PbBiF6 (space group Fm-3m) by r2SCAN meta-GGA → density 4.85 g/cm³, energy above competing phases 127 meV/atom, cohesive energy 3.63 eV/atom, states at Fermi level 0.17 per eV per atom
RbKCl2 (space group R-3m) by r2SCAN+rVV10 → density 2.49 g/cm³, energy above competing phases 5 meV/atom, cohesive energy 3.37 eV/atom; vs experimental value: K0.5Rb0.5Cl (alloy, rock salt, Fm-3m): density = 2.434 g/cm³ (300 K, X-ray density)
hexagonal potassium copper selenide (KCuSe) (space group P63/mmc) by HSE06 hybrid DFT → calculated band gap 1.35 eV
monoclinic chromium tungsten oxide (CrWO4) (space group P2/c) by r2SCAN meta-GGA → largest atomic moment 2.66 μB, magnetisation 0.73 T, size of the spin polarisation at Fermi level 100 %, lead of parallel spins over the best other order 23.4 meV per magnetic atom
triclinic BrMoTe4 (space group P-1) by HSE06 hybrid DFT → calculated band gap 1.25 eV
triclinic potassium lithium manganese oxide (KLiMn2O5) (space group P1) by r2SCAN+U → density 3.51 g/cm³
triclinic B6Ba2O12Zn (space group P-1) by G0W0 with the Bethe-Salpeter equation (from r2SCAN) → energy of the lowest direct exciton by G0W0 and the Bethe-Salpeter equation 6.92 eV, calculated binding energy of the exciton that the optical gap counts 0.68 eV
monoclinic ClFPt (space group P21) by r2SCAN+rVV10 → net magnetic moment 0.00 μB/atom
tetragonal calcium magnesium tin phosphide (CaMgSn2P4) (space group I-4) by r2SCANh → net magnetic moment 0.00 μB/atom
tetragonal intermetallic In5PbBi4 (space group I-4) by r2SCAN meta-GGA → formation energy -0.02 eV/atom
hexagonal intermetallic Gd2In (space group P63/mmc) by r2SCAN+rVV10 → density 8.38 g/cm³, energy above competing phases -22 meV/atom, cohesive energy 4.24 eV/atom, states at Fermi level 0.83 per eV per atom
hexagonal calcium gold antimonide (CaAuSb) (space group P63mc) by r2SCAN+rVV10 → net magnetic moment 0.00 μB/atom
AsSeS (space group P3121) by r2SCAN meta-GGA → calculated band gap 1.83 eV
triclinic LiHCO3·H2O (space group P-1) by r2SCAN+rVV10 → density 1.71 g/cm³, energy above competing phases 23 meV/atom, cohesive energy 4.52 eV/atom
tetragonal sodium lithium magnesium nitride (NaLiMg2N2) (space group P4/nmm) by HSE06 hybrid DFT → calculated least direct gap 2.67 eV
triclinic manganese vanadium oxide (MnVO3) (space group P1) by r2SCAN meta-GGA → volume 10.1 Å³/atom